Calculated properties

compound & space group & theory & result \\
\hline
triclinic Cs2PS5 & No. 2 & r2SCAN+rVV10 & field gradient Vzz (P) 4.42 ×10²¹ V/m²; field gradient's asymmetry (P) 0.29 \\
monoclinic La2NiPN & No. 11 & r2SCAN & volume 19.5 Å³/atom \\
orthorhombic La6InSi2 & No. 71 & r2SCAN & formation energy -0.56 eV/atom \\
cubic ordered Rb0.75K0.25F & No. 221 & r2SCAN & distance to the next valence band 0.00 eV \\
monoclinic YCo2Sn2 & No. 11 & r2SCAN & electrons per atom (filled shells, Y 4d) 2.1; band centre from the Fermi level (filled shells, Y 4d) -2.36 eV; electrons per atom (filled shells, Co 3d) 8.0; band centre from the Fermi level (filled shells, Co 3d) -1.76 eV; electrons per atom (filled shells, Sn 5s) 1.4; band centre from the Fermi level (filled shells, Sn 5s) -8.00 eV \\
monoclinic Ni3PS & No. 11 & r2SCAN & resistivity times mean free path along worst axis 20.2 ×10⁻¹⁶ Ω m² \\
hexagonal Ca2NAt & No. 194 & r2SCAN shifted to the HSE06 gap + SOC & refractive index at long wavelengths 2.41; electronic permittivity 5.81; refractive index at 589 nm 2.60; birefringence at long wavelengths 0.072; birefringence at 589 nm 0.106; onset of direct absorption at 1 per μm 2.78 eV \\
tetragonal LaPt3B & No. 99 & r2SCAN & interband ε2 (0.5 eV) 5.3; interband ε2 (0.75 eV) 15; interband ε2 (1 eV) 29; interband ε2 (1.25 eV) 38; interband ε2 (1.5 eV) 34; interband ε2 (2 eV) 35 \\